Q: What does r2SCAN+SOC give for Ga₂Al₂AsBi₃ in P3m1, trigonal?
A: The E_f is -0.03 eV atom⁻¹.

Q: What does LDA give for In₄AlN₅ in I-4m2, tetragonal?
A: The mean atomic volume is 14.0 Å³/atom.

Q: What does HSE06 give for Ti2GeO in R3m?
A: The E_f is -1.38 eV atom⁻¹.

Q: What does r2SCAN give for LiNa₂AgI₄ in I-42m, tetragonal?
A: The mh* (harmonic average over directions) is 2.303 m0, the maximum phonon frequency at Γ (simulation cell) is 261.1 1/cm and the ΔE_mix vs. I-42m LiAg₃I₄ and I-42m LiNa₃I₄ is 6.581 meV/atom.